First-principles data

GaPb$_{2}$BaO$_{4}$F in I4/mcm by SevenNet-l3i5+D3(BJ) (machine-learned potential) (remark: without LO-TO splitting) → highest optical phonon frequency at Γ 596 cm^-1
Au$_{15}$Pt in P-6m2 by DFT-PBEsol (remark: without LO-TO splitting) → highest optical phonon frequency at Γ 156 cm^-1
Zn$_{5}$Be$_{2}$S$_{7}$ in R3m by DFT-PBEsol (remark: without LO-TO splitting) → highest optical phonon frequency at Γ 601 cm^-1
Cd3Be2Se4Te in R3m by DFT-PBEsol (remark: without LO-TO splitting) → highest optical phonon frequency at Γ 524 cm^-1
InFeRuV in F-43m by HSE12s (remark: without LO-TO splitting) → highest optical phonon frequency at Γ 264 cm^-1
NiPdCo in Imm2 by EAM (force field) (remark: without LO-TO splitting) → highest optical phonon frequency at Γ 245 cm^-1
PbIrNb in F-43m by PET-OMat-S (machine-learned potential) (remark: without LO-TO splitting) → highest optical phonon frequency at Γ 179 cm^-1
Ti6NiBi2 in P-62m by DFT (r2SCAN) (remark: without LO-TO splitting) → highest optical phonon frequency at Γ 280 cm^-1
InRh$_{2}$Nb$_{2}$ in I4/mmm by MACE-MPA-0 (machine-learned potential) (remark: without LO-TO splitting) → highest optical phonon frequency at Γ 205 cm^-1
GaAsO$_{3}$ in R3m by DFT (LDA) (remark: without LO-TO splitting) → highest optical phonon frequency at Γ 765 cm^-1
RbCs$_{3}$O$_{2}$ in P-4m2 by DFT-PBEsol (remark: without LO-TO splitting) → highest optical phonon frequency at Γ 261 cm^-1
AgNaCs$_{2}$F$_{6}$ in Fm-3m by DFT (LDA) (remark: without LO-TO splitting) → highest optical phonon frequency at Γ 454 cm^-1
Mg$_{5}$CaSe$_{6}$ in C2/m by DFT-PBEsol (remark: without LO-TO splitting) → highest optical phonon frequency at Γ 315 cm^-1
PtPd$_{3}$V$_{4}$ in Fmm2 by MACE-MPA-0 (machine-learned potential) (remark: without LO-TO splitting) → highest optical phonon frequency at Γ 212 cm^-1
GaFeMn$_{2}$N in P4/mmm by PET-OMat-S (machine-learned potential) (remark: doubtful: it relaxed to a cell whose proportions differ from the given one's by over 8%; without LO-TO splitting) → highest optical phonon frequency at Γ 573 cm^-1
ZnHg$_{2}$MgS$_{4}$ in R3m by PET-OMat-S (machine-learned potential) (remark: without LO-TO splitting) → highest optical phonon frequency at Γ 351 cm^-1
GaIn$_{3}$As$_{2}$Sb$_{2}$ in Pmm2 by DFT (r2SCAN) (remark: without LO-TO splitting) → highest optical phonon frequency at Γ 227 cm^-1
Bi$_{3}$SbSe$_{3}$ in P2$_{1}$/m by PET-OMAD-S (machine-learned potential) (remark: without LO-TO splitting) → highest optical phonon frequency at Γ 170 cm^-1
Zr$_{5}$Se$_{4}$ in I4/m by DFT-PBEsol (remark: without LO-TO splitting) → highest optical phonon frequency at Γ 237 cm^-1
TlBa$_{2}$PCl$_{2}$ in P-6m2, -2.25% axial strain along [1-100] at fixed cross-section by rev-vdW-DF2 (remark: without LO-TO splitting) → highest optical phonon frequency at Γ 252 cm^-1
Mn$_{2}$SbBi in R-3m by PET-OMat-S (machine-learned potential) (remark: without LO-TO splitting) → highest optical phonon frequency at Γ 163 cm^-1
Sb$_{4}$Se$_{3}$ in R-3m by r²SCAN+D3(BJ) (remark: without LO-TO splitting) → highest optical phonon frequency at Γ 202 cm^-1
VNa$_{3}$Se$_{4}$ in Immm by MACE-MPA-0 (machine-learned potential) (remark: without LO-TO splitting) → highest optical phonon frequency at Γ 368 cm^-1
C2H4N2S2 in P21/c, at 1 GPa by r²SCAN+D3(BJ) (remark: without LO-TO splitting) → highest optical phonon frequency at Γ 3209 cm^-1
TlCs$_{2}$PO$_{4}$ in Imm2 by DFT-PBEsol (remark: without LO-TO splitting) → highest optical phonon frequency at Γ 984 cm^-1
Ni$_{7}$Mn in Im-3m by PET-OMat-S (machine-learned potential) (remark: without LO-TO splitting) → highest optical phonon frequency at Γ 295 cm^-1
CoIrSc$_{4}$ in P4/mmm by DFT-PBEsol (remark: without LO-TO splitting) → highest optical phonon frequency at Γ 265 cm^-1
Cd$_{4}$Ba$_{3}$Ge$_{2}$ in C2/m by PET-MAD-S 1.6 (machine-learned potential) (remark: without LO-TO splitting) → highest optical phonon frequency at Γ 160 cm^-1
Zn$_{4}$CuO$_{5}$ in Immm by MACE-MPA-0 (machine-learned potential) (remark: without LO-TO splitting) → highest optical phonon frequency at Γ 462 cm^-1
Pt$_{3}$Cr in I4/mmm by SevenNet-l3i5 (machine-learned potential) (remark: without LO-TO splitting) → highest optical phonon frequency at Γ 241 cm^-1
FeCr$_{2}$ in Fmmm by PET-OMat-S (machine-learned potential) (remark: without LO-TO splitting) → highest optical phonon frequency at Γ 293 cm^-1
CeRhNiSnSb in P4/nmm by PET-OMat-S (machine-learned potential) (remark: without LO-TO splitting) → highest optical phonon frequency at Γ 261 cm^-1